Simulation summary

Within r2SCAN, AlRh6Sc5 (Immm) is found to have an absorption of a small sphere in water (400 to 700 nm) of 21 μm²/μm³ and an absorption of a small sphere in water (700 to 1350 nm) of 5.3 μm²/μm³.
Mg3Pd2Y2 (C2/m) was studied in r2SCAN, where its electrons outside the atoms per formula unit equals 0.18.
Within r2SCAN, Sr2Rh5Ga4 (Fmmm) is found to have a resistivity times mean free path along worst axis of 36.1 ×10⁻¹⁶ Ω m².
Within r²SCAN+U+rVV10, TlFeI3 (Pnma) is found to have a distance to the next valence band of its spin of 0.00 eV.
Rb2NaPaTe4 (P2/m) was studied in r²SCAN+rVV10, where its mean Bader basin volume (Rb) equals 30.3 Å³, its mean Bader basin volume (Na) equals 10.2 Å³, its mean Bader basin volume (Pa) equals 22.7 Å³ and its mean Bader basin volume (Te) equals 52.2 Å³.
Ce2LaNa3S6 (C2/m) was studied in HSE06, where its calculated band gap equals 2.85 eV.
Within r2SCAN, Pd5Ag2Au2 (P-1) is found to have a resistivity times mean free path along worst axis of 16.9 ×10⁻¹⁶ Ω m².
AmBa2GdO6 (Fm-3m) was studied in r²SCAN shifted to the HSE06 gap, where its refractive index at long wavelengths equals 2.10, its electronic permittivity equals 4.40, its refractive index at 589 nm equals 2.17, its Abbe number equals 21, its onset of direct absorption at 1 per μm equals 3.44 eV and its calculated onset above band gap equals 0.09 eV.
Within r²SCAN+U+rVV10, Rb3Ag2NiCl9 (P-3m1) is found to have a volume of 24.7 Å³ per atom.
Within r²SCAN+U, Mn2Na2O7Si2 (P21/c) is found to have an electron mass (along b) of 0.46 m_e, an electron mass (at 20° from the normal to the ab plane) of 0.47 m_e and an electron mass (at 17° from [10−1]) of 0.48 m_e.
Within r²SCAN+U, FeO6RuTi (P-31c) is found to have a volume of 10.4 Å³ per atom.
Ca2GaSn4 (I4/mmm) was studied in r2SCAN, where its unscreened plasma energy of free electrons equals 5.51 eV, its least unscreened plasma energy over polarisations equals 3.41 eV, its lowest plasmon equals 12.77 eV, its plasmonic quality −ε1/ε2 at 633 nm equals 1.4, its sunlight absorbed by an opaque piece equals 24 % and its daylight through a 10 nm film equals 27 %.